First-principles data

formula	system	functional	remark	result
wurtzite GaN containing 33.3 at.% lutetium relative to total cations	(0001) growth plane, +2% biaxial strain, one quasi-random Ga$_{32}$Lu$_{16}$N$_{48}$ simulation cell, free of domain walls	GGA-PBEsol	not checked against measurements	elastic tensor component C$_{11}$ 233 GPa; elastic tensor component C$_{12}$ 114 GPa; elastic tensor component C$_{13}$ 109 GPa; elastic tensor component C$_{33}$ 185 GPa; elastic tensor component C$_{44}$ 76 GPa
the aqueous cleavage of the Ga-O bond of Ga(OH)2(H2O)-OSi(OH)3 (a cluster model of a silicate of Ga) by H3PO4	3 further explicit waters, etchant at 1 mol/L, a path on which the metal first binds the new group	r2SCAN-D4/SMD//B3LYP-D4	this method missed its lab check; includes the metal's uptake of water; the metal may hold too few waters; forms with a further bridge, which can be much lower, were left out	ΔG(separated reactants → product complex) at 25 °C -38.2 kJ/mol
ferroelectric Pca2_1 Hf$_{0.5}$Zr$_{0.5}$O$_2$(001) film sandwiched between O-terminated IrO$_2$(100) electrodes under short-circuit conditions	8 cation planes thick, ordered alloy, rutile IrO2 strained to fit the film, abrupt single-domain model, polarization counted from cubic fluorite, with 1/2 O added for each outermost cation at its top interface, polarized toward the top interface, planes counted from the interface that the polarization points away from	r2SCAN+rVV10	not checked against measurements; an electrode reconstructed	mean net Bader charge on the cations of cation layer 1 2.66 e; mean net Bader charge on the cations of cation layer 2 2.67 e; mean net Bader charge on the cations of cation layer 3 2.67 e; mean net Bader charge on the cations of cation layer 4 2.67 e; mean net Bader charge on the cations of cation layer 5 2.67 e; mean net Bader charge on the cations of cation layer 6 2.67 e
reaction [CH3][N]1[SiH]2[N]([CH3])[C]12[CH3]* → cyclo[C(CH3)N(CH3)SiHN(CH3)]* on Co(0001)	-	optB88-vdW//rev-vdW-DF2	not checked against measurements	surface reaction energy ΔE, each adsorbate in its own cell 0.25 eV
the product complex of the gas-phase ligand exchange RuH(O)F3 + SiH4 → RuH2(O)F2 + SiH3F	singlet	PBE0-D3(BJ)//ωB97X-D3(BJ)	not checked against measurements; a species has a lower, rearranged form	enthalpy relative to the separated reactants at 298 K -170.3 kJ/mol
aqueous etch step in which HF$_2$⁻ breaks the Si-O bond of the Hf-silicate cluster Si(OH)$_3$-OHf(OH)$_3$	extra explicit waters: 3, etchant: 1 M, mechanism: associative	ωB97M-V/SMD//B3LYP-D4	this method missed its lab check; the change with temperature is unreliable; the metal has fewer neighbors than in many solids, so may react far more easily than its film; the metal may hold too few waters; forms with a further bridge, which can be much lower, were left out	ΔG‡ at 80 °C (maximum rise in G from the reactants or any prior minimum) 56.4 kJ/mol; log10 k (Eyring, per bond, k in s⁻¹, 80 °C, 1 M etchant) 4.5
SiMe3F adsorbed on bare monoclinic ZrO2(-111)	molecularly adsorbed at 0.75 per nm²	rev-vdW-DF2//r2SCAN+rVV10	not checked against measurements; at best metastable, as a reacted form is lower in r2SCAN+rVV10	E$_{slab}$+ads − E$_{slab}$ − E$_{ads}$,free -0.86 eV
In-doped wurtzite Zn$_{0.67}$Mg$_{0.33}$O with In on 8.33% of cation sites and charge-compensating vacancies on 4.17% of cation sites	fully relaxed, one Zn$_{26}$Mg$_{16}$In$_4$O$_{48}$ SQS, uniform switching through the layered hexagonal (P6_3/mmc) structure	HSE06 on r2SCAN+rVV10 geometries	-	calculated E$_g$ (at the transition state) 3.02 eV
protolytic elimination of HCl from Nb(OH)Cl4 + H2O to form Nb(OH)2Cl3 in the gas phase	-	PBE0-D3(BJ)//ωB97X-D3(BJ)	the same calculation in ωB97M-V missed its lab check on activation energies	enthalpic barrier at 298 K from infinitely separated reactants along the singlet reaction path 2.5 kJ/mol
wurtzite-structure AlN containing 4.17 at.% strontium and 4.17 at.% titanium relative to total cations	fully relaxed, one Al$_{44}$Sr$_2$Ti$_2$N$_{48}$ SQS, uniform switching through the layered hexagonal (P6_3/mmc) structure	r2SCAN+rVV10	this method missed its lab check; real films switch at far lower fields	intrinsic coercive field for forward switching, from the steepest slope of the energy path 29.7 MV/cm; theoretical intrinsic coercivity from the steepest slope of the polarization-reversal path, backward 30.3 MV/cm
alpha-cristobalite SiO$_2$ (101) surface carrying 4.9 × 10¹⁴ single silanols/cm²	band of the C-O stretch of CO bonded to Ru (the higher in wavenumber of 2 such; one mode per cell) at the reacting site before the step O-Ru(C5H5)(CO)2* + H2O → O-Ru(OH)(CO)2* + CpH (earlier: RuCpEt(CO)2 binds at O-H and loses Et as C2H6), lateral cell size 1.6 nm²	GGA-PBEsol	-	avg. bond length (stretching bonds) 1.155 Å
AlN	Si dopant on an Al site adjacent to a Ti dopant on an Al site (SiAl–TiAl), charge 0, C1 symmetry, atom: the defect's Si, with 4 N as neighbours	r2SCAN meta-GGA	-	largest eigenvalue of the on-site force-constant matrix (all other atoms held fixed) 36.3 eV/Å²; on-site force constant along the intermediate principal axis (all other atoms fixed) 30.1 eV/Å²; on-site force constant along the softest direction (all other atoms fixed) 28.5 eV/Å²
wurtzite Al$_{0.67}$Sc$_{0.33}$N(0001) capacitor with short-circuited W(110) electrodes	10 cation planes thick, ordered alloy with zigzag chains of the rarer cation, bcc W strained to fit the film, abrupt single-domain model, planes counted from the interface that the polarization points away from	r2SCAN+rVV10	not checked against measurements	layer-resolved density of states at E$_F$ for cation layer 1 0.048 per eV per cation; layer-resolved density of states at E$_F$ for cation layer 2 0.0048 per eV per cation; layer-resolved density of states at E$_F$ for cation layer 3 0.00067 per eV per cation; layer-resolved density of states at E$_F$ for cation layer 4 8.6e-05 per eV per cation; layer-resolved density of states at E$_F$ for cation layer 5 1.7e-05 per eV per cation; layer-resolved density of states at E$_F$ for cation layer 6 2.6e-05 per eV per cation
entrance-channel complex of the gas-phase Mo(NH$_2$)$_3$Cl$_2$ + NH$_3$ → Mo(NH$_2$)$_4$Cl + HCl protolysis	doublet state	PW6B95-D3(BJ)//ωB97X-D3(BJ)	not checked against measurements	enthalpy relative to the separated reactants at 298 K -46.3 kJ/mol
the aqueous cleavage of the Si-N bond of SiF3-NHBH2 (a cluster model of SiBN) by acid hydrolysis with H3O⁺	3 further explicit waters, etchant at 1 mol/L, associative path	LC-ωPBE-D3(BJ)/SMD//B3LYP-D4	this method missed its lab check; probably too high, as the hydronium must stay beside the bond	G(reactant complex) − G(separated reactants) at 25 °C 37.3 kJ/mol; ΔG‡(TS1) vs. separated reactants (Si–O formation, 25 °C) 57.9 kJ/mol; ΔG of the first intermediate (adduct) vs. separated reactants at 25 °C 54.4 kJ/mol; Gibbs energy of the Si–O bond-forming transition state (TS2) at 25 °C measured from the reactants at infinite separation 92.8 kJ/mol; ΔG of the second intermediate vs. separated reactants (adduct, 25 °C) 76.7 kJ/mol; ΔG(separated reactants → H-transfer TS3) at 25 °C 77.1 kJ/mol
Ge-H bond oxidation by CH3CO3H with HF in aqueous solution, GeH(SiH$_3$)$_2$-H cluster model of SiGe	microsolvated by 3 additional waters, 1 M etchant with its components preassociated, oxidation in a single step	ωB97M-V/SMD//B3LYP-D4	this method missed its lab check; B3LYP-D4 and ωB97M-V disagree, so the saddle may be misplaced; probably too high, as this functional overestimates saddles with a long O-O bond; ωB97M-V's barriers for Ge and SiGe are far above those from measured etch rates	ΔG‡ at 25 °C (maximum rise in G from the reactants or any prior minimum) 127.3 kJ/mol; log10 of the per-bond transition state theory rate in s⁻¹ at 25 °C with 1 M preformed etchant complex -9.5
monoclinic HfO$_2$	Ca dopant on a Hf site adjacent to a S dopant on an O site (CaHf–SO), charge +1, spin 1/2, on the O site with 3 Hf at a mean 2.08 Å, about C1 symmetry, nucleus: Hf with 6 O at 2.02 to 2.20 Å and 1 S at 2.50 Å, 2.5 Å from the atom with the most spin	r2SCAN on HSE06 geometries	this charge is never the stable one; the isotropic part lacks core polarization	isotropic component of the ¹⁷⁷Hf hyperfine tensor -11.9 MHz; axial part (A∥ − A$_{iso}$)/2 of the ¹⁷⁷Hf hyperfine tensor 0.70 MHz
Mg at the Σ3 (112)[1-10] symmetric tilt grain boundary of bcc W	most energetically favourable site, 1 impurity atom per 0.74 nm²	r2SCAN meta-GGA	-	distance from the Mg solute to the nearest W atom 2.72 Å; Bader charge of the Mg solute 1.58 e; atomic volume of the Mg solute (Voronoi) 16.6 Å³
Zn substituting for S in free-standing monolayer 2H-WS$_2$	-	r2SCAN+rVV10	such values missed their lab check	donor level (0/+) above E$_v$ 0.27 eV; donor level (0/+) below E$_c$ 1.71 eV; ε(+1/0) − E$_{vac}$ -5.69 eV; acceptor level (−/0) above E$_v$ 1.57 eV; acceptor level (−/0) below E$_c$ 0.40 eV; ε(0/-1) − E$_{vac}$ -4.38 eV
Mo at the Σ7 (321)[-111] symmetric tilt grain boundary in fcc Ir	one solute atom per 0.83 nm²	r2SCAN meta-GGA	only its sign was checked against measurements	ΔW$_{sep}$ per solute atom (Rice-Wang), solute at the most stable site of either fracture surface, negative for embrittlement -0.24 eV; change in work of separation per unit area (solute at its most stable site on either fracture surface) -0.05 J/m2
reaction Mo((CH3)3CN)2(N(CH3)2)2(g) + 12 HCOOH(g) → Mo(s) + 2 CH3C(CH2)CH3(g) + 8 CO2(g) + 8 CO(g) + 13 H2(g) + 4 NH3(g)	-	ωB97M-V with measured sublimation enthalpies	this method missed its lab check	ΔH(298 K) of reaction 4.20 eV
layered hexagonal (held flat) AlN with Mg on 8.33% of the cation sites and Si on 8.33% of the cation sites	clamped to the wurtzite phase's (0001) plane at +2% biaxial strain, one quasi-random Al40Mg4Si4N48 cell	r2SCAN+rVV10	-	effective coordination number around N 3.9; mean bond distance of N to its bonded neighbours 1.869 Å
non-crystalline In-Zn oxide of metal composition In:Zn = 2:1	O atom (bonded to 2 In and 1 Zn; to 3 In and 1 Zn without the defect; 1.58 Å from the defect) at interstitial H (charge +1; as a hydroxyl; nearest metals In at 2.5 Å, In at 2.6 Å, Zn at 2.7 Å, In at 2.8 Å and Zn at 2.9 Å)	r2SCAN meta-GGA	not checked against measurements; a learned potential made the glass; without the cell's charged background, about 0.2 eV higher per unit of positive charge; with the core hole its sign may differ	O 1s BE shift (initial state only) vs. mean O BE of the defect-free film -0.16 eV; change in the atom's initial-state O 1s binding energy on introducing the defect -0.13 eV
one CO molecule on free-standing 1L h-BN with a triangular nonavacancy of six B and three N, its 9 pore-edge atoms each bearing one H	at the TS for diffusion through the layer	r2SCAN+rVV10	-	pore widening as mean in-plane displacement of the nearest H atoms away from the guest 0.07 Å; pore widening as mean in-plane displacement of the nearest N atoms away from the guest 0.03 Å